Simulation summary

Crystal & Symmetry & System & Functional & Remark & Result \\
\hline
polar Pca2₁ phase of HfO2 with 6.25 cat.% La and compensating vacancies on 1.56% of O sites, the La filling adjacent cation planes perpendicular to b in turn & - & σ = 0, Hf30La2O63 simulation cell, monodomain, direction 1 = longest axis, direction 3 = +P defined from the fluorite structure & DFT (PBEsol) & not checked against measurements & elastic constant C11 347 GPa; elastic constant C22 368 GPa; elastic constant C33 362 GPa; elastic constant C23 126 GPa; elastic constant C13 104 GPa; elastic constant C12 138 GPa \\
polar orthorhombic (Pca21) ZrO2 with Ge on 3.12% of the cation sites and Sn on 3.12% of the cation sites & - & stress-free, one quasi-random Zr30GeSnO64 cell, uniform polarization reversal with the polar and spacer layers swapping roles & r2SCAN+rVV10 & the band's highest image may be no saddle & volume per cation site (at the transition state) 33.94 Å³; theoretical band gap (at the transition state) 4.45 eV \\
hexagonal B2Nb & P6/mmm & gallium diffusion by exchange with a vacancy, occupying the Nb lattice site, associated with a missing Nb atom & PBEsol on r2SCAN geometries & not checked against measurements & solute-vacancy binding energy (positive if they attract) 0.27 eV \\
amorphous Ga-Zn oxide (Ga:Zn = 1:1) & - & O atom (bonded to 1 Ga and 3 Zn at 1.86 to 2.22 Å), defect-free, quenched sample 3 & HSE06 on r2SCAN geometries & such values missed their lab check; a learned potential made the glass & quadrupole coupling C_Q of ¹⁷O 3.63 MHz \\
N adsorbed on a freestanding MoSe2 monolayer & - & surface coverage 0.66 /nm² & r2SCAN+rVV10 & at best metastable, as a reacted form is lower in r2SCAN+rVV10 & shortest bond from adsorbate N to surface Mo 2.01 Å \\
rock-salt NZr & - & zirconium-site platinum & DFT (PBEsol) & not checked against measurements & relaxation volume 4.2 Å³; slope of the formation energy with tensile biaxial strain in the (001) plane (minimum over orientations) -138 meV/%; slope of the formation energy with tensile biaxial strain in the (001) plane (maximum over orientations) -102 meV/%; slope of the formation energy with tensile strain under uniaxial stress along [100] (minimum over orientations) -58 meV/%; slope of the formation energy with tensile strain under uniaxial stress along [100] (maximum over orientations) -28 meV/% \\
amorphous indium tin zinc oxide (In:Sn:Zn = 4:1:1 in atomic ratio) with interstitial hydrogen & - & simulation cell of 150 atoms, sample ID 1 & DFT (r2SCAN) & a learned potential made the glass; not checked against measurements & mean energy over all O sites, relative to the most stable form found (charge +1) 0.77 eV; standard deviation of the energy over all O sites (charge +1) 0.37 eV \\
hydroxylated m-HfO2(001), 7.6 bridging OH groups per nm² & - & ordered monolayer of the silanetriol C12H28O3Si (O-H* + R-Si(OH)3 → O-Si(OH)2R* + H2O, R = dodecyl), surface density 3.79 molecules per nm², 1 in each cell & optB88-vdW on rev-vdW-DF2 geometries & not checked against measurements; the silanes aren't cross-linked & reaction energy per molecule (from the uncoated surface and the gas, negative if favourable) -2.52 eV \\
bond-breaking step H2O* → OH* + H* on chlorine-precovered molybdenum (110), 8.9 Cl nm⁻² & - & supercell area of 1.12 nm² & rev-vdW-DF2 & this method missed its lab check on clean surfaces' barriers; the layer rearranges into a higher form than its reference, and a lower one may exist; the barrier may be too high, as the path starts above the reactants' lowest state & reverse activation barrier from the separately adsorbed products 1.74 eV \\
cubic Al8As7Sb & F-43m & tantalum interstitial defect, ordered structure, atoms exchanged with the bulk elements & rev-vdW-DF2 with HSE06 band edges & a lower state may be missing; not checked against measurements & formation energy with Fermi level in mid gap 3.48 eV; most stable charge with Fermi level in mid gap 1 e \\
initially bare tetragonal SrTiO3(001), TiO2-ended, after adsorbing 7.4 HCl per nm² & - & 1.21 nm² cell & HSE06//r2SCAN+rVV10 & a rebuilt layer, which a real surface needn't reach & shift of the vacuum level from the unmodified surface (against the potential deep in the slab) 0.97 eV \\
amorphous In-Ga mixed oxide with a molar In-to-Ga ratio of 1:5 & - & O atom (bonded to 3 Ga; to 1 In and 2 Ga without the defect; 2.49 Å from the defect) at an O vacancy with two H 3.9 and 4.1 Å away (charge 0; as two H on metals; the missing O was bonded to 3 Ga; the metals nearest to the vacant site are Ga at 2.1 Å, Ga at 2.1 Å, Ga at 2.8 Å, Ga at 2.9 Å and Ga at 2.9 Å) & DFT (r2SCAN) & such values missed their lab check; a learned potential made the glass; includes a lasting rearrangement of the glass & quadrupole coupling C_Q of ¹⁷O 6.32 MHz; field-gradient asymmetry η 0.35 \\